Formula; Symmetry; System; Functional; Remark; Conduction-band effective mass [m0]
C4H5N3O5; P-1, No. 2; -3.6% isotropic strain within the (001) plane; r2SCAN+D3(BJ); doubtful; 5.29
monoclinic aluminium niobate; -; -; r2SCAN+D3(BJ); doubtful; 1.34
Ba3ZrTi2O9; Pmm2, No. 25; +1% isotropic strain within the (010) plane; PBEsol; -; 0.73
CsRbI2O6; Pm; -; PBEsol; -; 0.54
C2H9N4Te4P; Cc, No. 9; at a pressure of 2.5 GPa; rVV10; -; 0.77
C5FeO5; C2/c, No. 15; +2.4% equibiaxial strain in (100), other strain components zero; r2SCAN+D3(BJ); -; 4.11
SrBi2O4; C2/m, No. 12; -2% isotropic strain within the (100) plane; r2SCAN+D3(BJ); -; 0.50
GaAl4As2Sb3; I-4m2, No. 119; -0.5% isotropic strain within the (001) plane; PBEsol; -; 0.18
Rh4Sb4SeS3; R3; +3% biaxial strain in the (0001) plane; HSE06; -; 2.12
Rb3KZn2Pb2; Pm, No. 6; -0.75% isotropic strain within the (001) plane; r2SCAN; doubtful; 0.33
α-vanadia; Pmmn, No. 59; +1.5% [001]/[010] shear strain; rSCAN; -; 2.73
CdGeI4; C2/m, No. 12; -; rev-vdW-DF2; doubtful; 0.46
CaCd2SSe2; Imm2, No. 44; -; BEEF-vdW; -; 0.18
CdInBr3; Pnma, No. 62; using the MgInBr3 cell parameters; LDA; -; 0.64
CsIO3; R3m; -0.8% biaxial strain in the (0001) plane; r2SCAN; doubtful: two programs disagree under PBEsol; 0.60
Rb4ZrTiAs4; I222, No. 23; -; LDA; -; 1.34
InSc4N5; I4/m, No. 87; +1.5% equibiaxial strain in (001), other strain components zero; r2SCAN; -; 0.54
PbCd4Se5; Imm2, No. 44; uniaxial strain ∥ [001]: -1.5%; PBEsol; -; 0.59
zircon-type LuVO4; I41/amd; -; HLE16; -; 1.62
Rh4BiP3S4; P1, No. 1; P1 ordering, 42% unlike pairs; LAK; -; 1.43
SrCaMgH6; P3m1, No. 156; -; PBEsol; doubtful; 0.45
sulfur(IV) oxide (SO2); Aea2, No. 41; at a pressure of 6 GPa; rev-vdW-DF2; -; 1.53
K4AuCuAsP; Cm, No. 8; at a pressure of 3 GPa; HSE06; -; 0.34
ilmenite-type ZnGeO3; R-3; +1.5% shear strain between [1-100] and [0001]; r2SCAN; -; 0.25